Computed values

Ba2IrZnS6 (space group Fm-3m, #225) was studied in PBEsol, where its lowest zone-center optical phonon frequency (negative if imaginary) equals -62.85 cm⁻¹.